Task: estimate the MACE-MPA-0 (machine-learned potential) result for Cu2Tl2STe3 in C2 (remark: without LO-TO splitting).
Answer: ω_max(Γ) 243 cm-1

Q: What does PET-MAD-S 1.6 (machine-learned potential) give for CaZn2Si2 in I4/mmm (remark: without LO-TO splitting)?
A: The ω_max(Γ) is 445 cm-1.